First-principles data

HfTa2Si6, slab model of the (001) surface, ~13 Å slab cut parallel to {0001} of the hexagonal parent structure, with V occupying the outermost Si sites by DFT-PBE -> spin polarisation of the electronic states near the Fermi level -12.54 %, largest local spin magnetic moment μ_spin 0.741 μ_B
ordered Ge0.5Si0.5O2 (010) (P21212), 9.4 Å slab by DFT-PBE -> ionization potential (IP) 7.39 eV
ordered HfTa0.5Nb0.5N2 (P3m1), neutral Vac_{Hf} center (site 2 of 2), 32 atoms/cell by DFT-r2SCAN -> average nearest-neighbor outward relaxation at the defect site 0.069 Å, max. displacement of host atoms 0.077 Å
ZnCd4S4Se (Cm) by DFT-r2SCAN -> enthalpy of formation -0.81 eV/atom
ordered W0.5Mo0.5S1.5Se0.5 (R3m), neutral W_{Se} center, 24-atom supercell, referenced to the pure elements by rev-vdW-DF2 -> defect formation enthalpy ΔHf 5.59 eV
Sc2GaN3 (P-3m1), neutral N vacancy (next to 6 Sc), under -0.5% of biaxial strain in the (0001) plane ({111} on the underlying cubic axes), 24-atom cell, from the pure elements by DFT-PBE (remark: doubtful: it includes the strain energy of another functional's geometry) -> defect formation enthalpy ΔHf 4.61 eV
TiNbO4 (Pmn21) by DFT-r2SCAN -> calculated band gap 0.00 eV
Sc2YInO6 (R3) by DFT (LDA) -> ε∞ (isotropic average) 4.671, directionally averaged long-wavelength refractive index 2.161, linear birefringence (e-ray index minus o-ray index) -0.083
NaBiF4 (R-3m), Cd substituting for Bi, 1 in 4 by DFT-r2SCAN -> substitution energy E_sub 2.26 eV
ordered AlP0.25Sb0.25As0.5 (I-4) by DFT-PBEsol (remark: doubtful) -> me* 0.28 m_0
ordered BiSbSe1.5Te1.5 (Cm), neutral Sb_{Bi} center (next to 3 Se and 3 Te), 30-atom supercell, referenced to the pure elements by rev-vdW-DF2 (remark: doubtful: it includes the strain energy of another functional's geometry) -> defect formation enthalpy ΔHf 0.24 eV
ordered SrZr0.25Ti0.75O3 (Im-3m) by DFT-PBE -> enthalpy of formation -3.17 eV/atom